Calculated properties

rutile SnO2 (P42/mnm), Ge on Sn's site, neutral, averaged over directions | r2SCAN + T-matrix and Boltzmann transport (remark: this method missed its lab check) | number density of defects degrading the 300 K lattice thermal conductivity by 10% 1.1e+20 cm^-3
amorphous AlN, one He atom, at one cell's bottleneck, in a ring of 4 Al and 4 N atoms, centred 1.82 Å from the nearest atom of the undisturbed glass, closest contact He to Al 1.96 Å | r2SCAN+rVV10 (remark: a learned potential made the glass) | jump distance 5.6 Å | maximum net displacement of a glass atom in the jump over the barrier 0.1 Å | hopping barrier for that one jump from its shallower minimum, using coarser settings 1.45 eV | single-jump Ea from the more stable side (coarser settings) 1.66 eV
InGaZnO4 (P2/m), Sb on Ga's site, Ga and Zn ordered in rows, charge +1, spin 1/2, about Cs symmetry, nucleus: Sb with 5 O at 1.94 to 2.15 Å, part of the defect and with the most spin | PBEsol on HSE06 geometries (remark: this charge is never the stable one; the isotropic part lacks core polarization; in a test radical the isotropic part was over 25% off the all-electron value) | isotropic ¹²¹Sb hyperfine coupling constant 8619 MHz | axial hyperfine parameter b of ¹²¹Sb (A∥ = A_iso + 2b) 50.5 MHz
Al(CH3)2Cp adsorbed on Al/Rh-terminated RhAl(110) | rev-vdW-DF2 (remark: this method missed its lab check on binding energies) | harmonic Gibbs free energy of adsorption at 10 Pa and 200 °C -0.83 eV | harmonic Gibbs free energy of adsorption at 10 Pa and 300 °C -0.50 eV | harmonic Gibbs free energy of adsorption at 10 Pa and 400 °C -0.17 eV
gaseous YBr2⁻, singlet, anion of: yttrium dibromide | ωB97X-D3(BJ) | vibrational wavenumber in the harmonic approximation (mode 1 out of 4, lowest first) 16 cm⁻¹ | vibrational wavenumber in the harmonic approximation (mode 2 out of 4, lowest first) 17 cm⁻¹ | vibrational wavenumber in the harmonic approximation (mode 3 out of 4, lowest first) 179 cm⁻¹ | vibrational wavenumber in the harmonic approximation (mode 4 out of 4, lowest first) 269 cm⁻¹
gaseous Sn(tBu)(NMe2)3, name: (tert-butyl)tris(dimethylamido)tin | r2SCAN-D4//ωB97X-D3(BJ) (remark: not checked against measurements) | vertical ionization energy 6.65 eV | adiabatic ionization energy 6.63 eV | adiabatic electron affinity (AEA) 0.40 eV | vertical detachment energy (VDE) of the anion 1.20 eV
Ru (0001), bare, (2,4-dimethylpentadienyl)(ethylcyclopentadienyl)ruthenium adsorbed on a full inhibitor layer of butanal (bound by butanal → C4H7O* + ½ H2; 3.8 per nm²), less one molecule per cell,, supercell area 1.57 nm², p_gas = 10 Pa | transition-state theory on optB88-vdW//r2SCAN+rVV10 (remark: not checked against measurements; with estimated vibrations) | common logarithm of the fraction of sites occupied by the intact molecule at equilibrium at 250 °C, disregarding reactions -6.5
Li/P co-substituted wurtzite GaN with cation-site fractions of 8.33% Li and 8.33% P, fully relaxed Ga₄₀Li₄P₄N₄₈ supercell, one special quasi-random structure | DFT (r2SCAN) (remark: not checked against measurements) | low-frequency dielectric constant for E ⊥ c, clamped cell 10.97 | ε∥(0) for E ∥ c at fixed strain 12.80